Pca2₁ Hf0.5Zr0.5O2 with 12.5% Ce on the cation sites ((111) film, εxx = εyy = 0%, single SQS cell (Hf14Zr14Ce4O64), lowest unconstrained switching pathway found, 32 f.u. switched) was studied in HSE06 on r²SCAN+rVV10 geometries, where its theoretical band gap (at the transition state) equals 3.97 eV.

Within DD-PBE0 on HSE06 geometries, the C-N pair (C_Ge–N_Ge) in Ge (at the measured lattice, charge 0, spin 1/2, about C3v symmetry, nucleus: Ge with 4 Ge at 2.44 to 2.50 Å, 3.88 Å from the atom with the most spin, mean of 6 alike) (remark: the isotropic part lacks core polarization) is found to have an isotropic component of the germanium-73 hyperfine tensor of -3.22 MHz and a ⁷³Ge anisotropic hf coupling A_aniso (A∥ = A_iso + 2A_aniso) of -0.49 MHz.

Within r2SCAN meta-GGA, a Zn atom (bonded to 4 O; 3.98 Å from the defect) at interstitial H (charge -1; as a hydroxyl; nearest metals Ga at 2.4 Å, Ga at 2.5 Å, Ga at 2.6 Å, Ga at 2.8 Å and Zn at 3.0 Å) in amorphous gallium-zinc oxide (2:1 Ga:Zn) (remark: not checked against measurements; a learned potential made the glass; metals trap two of the electrons; includes a lasting rearrangement of the glass; without the cell's charged background, about 0.2 eV higher per unit of positive charge; with the core hole its sign may differ) is found to have an initial-state Zn 1s core-level binding energy shift relative to the Zn average in the defect-free film of 0.35 eV and an initial-state chemical shift of the Zn 1s XPS binding energy from the same atom's defect-free value of -0.07 eV.

The Sc-N pair (Sc_Ga–N_i) in GaN (charge +1, spin 1, about Cs symmetry, nucleus: Ga with 4 N at 1.90 to 1.98 Å, 2.71 Å from the atom with the most spin, mean of 2 alike) was studied in r²SCAN on HSE06 geometries (remark: the isotropic part lacks core polarization; in a test radical the isotropic part was over 25% off the all-electron value), where its isotropic hyperfine parameter a(⁶⁹Ga) equals 63.5 MHz and its Ga-69 dipolar hyperfine constant A_dip (A∥ = A_iso + 2A_dip) equals 11.6 MHz.

Within r²SCAN+rVV10, O3 adsorbed on hydroxylated tetragonal SrTiO3(001), SrO-terminated, with 3.3 OH bridging two Sr and 3.3 lattice OH per nm² (coverage 0.83 per nm², reacted: split into O2 (on Sr) and O (on O and Sr), 1 O-O bond opened) (remark: not checked against measurements; the real surface's reconstruction is left out; the surface is metastable, as it has a lower form; other products may be lower) is found to have an energy change on reactive adsorption of the gas-phase molecule (negative if exothermic) of -1.39 eV.

Within r2SCAN meta-GGA, a (010)-oriented surface of HfO2 in Pca21 (polar orthorhombic structure, axes b < c < a, 20.1 Å slab, relaxed in the 1×1 cell, cut between atomic planes 0.71 Å apart, with O outermost on both sides, for the outermost O atom) is found to have a vertical shift from the bulk lattice site (positive towards the vacuum) of -0.07 angstrom, an in-plane displacement from the bulk position of 1.47 angstrom, a Bader charge of -1.23 e and a minimum O-Hf distance of 1.976 angstrom.

Within ωB97X-D3(BJ), the gas-phase ligand exchange Ru(CH3)Cp(CO)2 + GeH4 → RuHCp(CO)2 + GeH3CH3 is found to have a ΔSTS (298 K, 1 bar, singlet, step 2 of 2, vs. separated reactants) of -153.0 J/(mol K) and a change in zero-point energy from the free reactants to the transition state of step 2 of 2 on the singlet surface of 4.3 kJ/mol.

An O atom (bonded to 2 In and 2 Zn; 3.70 Å from the defect) at an O vacancy holding one H (charge -1; as H on metal; the missing O was bonded to 1 In and 3 Zn; nearest metals Zn at 1.9 Å, Zn at 2.1 Å, Zn at 2.1 Å, In at 2.2 Å and Zn at 3.1 Å) in amorphous In-Zn oxide (In:Zn = 1:3) was studied in HSE06 on r²SCAN geometries (remark: such values missed their lab check; a learned potential made the glass; it may ionize in a larger cell; metals trap two of the electrons, and in HSE06 such forms are almost never as stable as charge +1), where its ¹⁷O quadrupolar coupling constant C_Q equals 3.00 MHz.

the reaction Si2H6* → 2 SiH3* on Si-terminated NbSi2(10-12) precovered with 7.8 CH3O per nm² (1.53 nm² cell) was studied in harmonic transition-state theory on rev-vdW-DF2 (remark: this method missed its lab check on clean surfaces' barriers; the surface itself rearranges; an adsorbed state may be short-lived; it may split as it lands; the barrier may be too low, as DFT didn't follow the whole path), where its log₁₀ of the forward rate constant kf (s⁻¹) at 200 °C equals -20.1, its log₁₀ of the forward rate constant kf (s⁻¹) at 300 °C equals -14.7 and its log₁₀ of the forward rate constant kf (s⁻¹) at 400 °C equals -10.9.

the third transition state in the aqueous cleavage of the In-O bond of In(OH)2(H2O)-OZn(OH)(H2O)2 (a cluster model of an oxide of In, Ga, Zn or Sn, such as IGZO or ITO) by oxalic acid (3 further explicit waters, etchant at 1 mol/L, a path on which the metal first binds the new group; at this point: In-O breaks and H transfer) was studied in B3LYP-D4/C-PCM, where its r(In–O_leaving) equals 2.503 angstrom and its imaginary frequency magnitude equals 915 1/cm.

the solid-to-gas transition of HgI2 (layered form in space group P42/nmc, primitive cell containing 2 formula units) was studied in r²SCAN+rVV10//rev-vdW-DF2 (remark: the same calculation in rev-vdW-DF2 missed its lab check on differences between like compounds; the volume may be wrong, to judge by measurements), where its static sublimation energy without vibrational contributions equals 90.4 kJ/mol and its molar sublimation enthalpy Δ_subH_m(298 K) equals 86.8 kJ/mol.

Within PBEsol ΔSCF on r²SCAN+rVV10 geometries, a C atom (bonded to 3 H and Si; one of 3 alike) of intact adsorbed SiMe3Cl on wurtzite ZnO(10-10) bearing 11.9 F per nm² after fluorination (coverage 0.75 × 10¹⁴ cm⁻²) (remark: not checked against measurements; the surface is metastable, as it has a lower form; at best metastable, as a reacted form is lower; a bond of the surface opens) is found to have a ΔEB(C 1s) relative to C bound to one Si and 3 H in gaseous (CH3)3SiCl of 0.43 eV.

an unsupported 6-cation-layer ZrO2 (010) slab cleaved from the centrosymmetric orthorhombic Pbcn phase (Miller indices referred to a 5.0 × 5.6 × 5.2 Å cell, 2 H2O adsorbed per 26 Å² surface cell on each side) was studied in one-shot HSE06 on r²SCAN+rVV10 orbitals and geometries (remark: this method missed its lab check; the Pbcn crystal isn't quite a minimum; it may have no barrier to the lower form; sensitive to the arrangement of H; only metastable; the k-mesh can miss a band edge), where its IP (bulk VBM, average of both sides) equals 7.04 eV.

Within r²SCAN+rVV10, the reaction Ni(Me2amd)* + Cl* + H(Me2amd)(g) → Ni(Me2amd)2* + HCl(g) (Me2amd = N,N'-dimethylacetamidinate) at the added Ni atom (originally bonded to 4 Cl) on NiCl2(10-14) with a single extra NiCl2 formula unit (surface unit cell of 1.44 nm²) (remark: not checked against measurements; another spin state is close in energy) is found to have a reaction energy of the ligand's uptake of -0.08 eV.

the gas-phase dissociative electron attachment e⁻ + PH2(hmds) → PH(hmds)⁻ + H (hmds: bis(trimethylsilyl)amido) was studied in r²SCAN-D4//ωB97X-D3(BJ) (remark: not checked against measurements), where its thermochemical onset at 0 K equals 1.98 eV.

An In atom (bonded to 5 O; 2.81 Å from the defect) at interstitial H (charge -1; as a hydroxyl; nearest metals Ga at 2.5 Å, Ga at 2.5 Å, Ga at 2.5 Å, Ga at 2.6 Å and In at 2.8 Å) in amorphous indium-gallium oxide (1:2 In:Ga) was studied in HSE06 on r²SCAN geometries (remark: such values missed their lab check, which had only other elements; a learned potential made the glass; metals trap two of the electrons, and in HSE06 such forms are almost never as stable as charge +1; includes a lasting rearrangement of the glass; the sign means little, as η is near 1), where its ¹¹⁵In NMR quadrupolar coupling parameter C_Q equals 315 MHz.